Simulation summary

RuO4 adsorbed on chlorinated monoclinic HfO2(-111), with 2.3 terminal Cl and 6.9 bridging Cl per nm² (1.31 nm² cell, gas at 10 Pa) was studied in transition-state theory on HSE06-D3(BJ)//r2SCAN+rVV10 (remark: not checked against measurements; includes the strain of a crowded layer), where its log10 of the equilibrium fractional coverage by the intact molecule, ignoring reactions (250 °C) equals -7.4.